## tetragonal Ru2Si2U [I4/mmm]
DFT (LDA) results
local spin moment on U: 1.30 μB
observed: ordered moment 0.03 μB (for U, approximate saturation moment)

## uraninite (UO<sub>2</sub>)
vdW-DF-cx results
local spin moment on U: 1.67 μB
observed: ordered moment 1.78 μB (fluorite, single crystal, for U, 5 K, neutron diffraction)

## tetragonal U<sub>3</sub>Si
AM05 results
local spin moment on U: 0.00 μB

## UN [Fm-3m]
r2SCAN+D4 results
local spin moment on U: 1.52 μB
observed: ordered moment 0.75 μB (NaCl type, for U, extrapolated to 0 K, neutron diffraction)

## rock-salt UO
vdW-DF3-opt2 results
local spin moment on U: 1.52 μB

## L12 UAl<sub>3</sub>
DFT (LDA) results
local spin moment on U: 1.66 μB

## tetragonal USi<sub>2</sub>
r2SCAN+D3 results
local spin moment on U: 2.09 μB

## USi<sub>3</sub> [Pm-3m]
revPBE+D3 results
local spin moment on U: 0.00 μB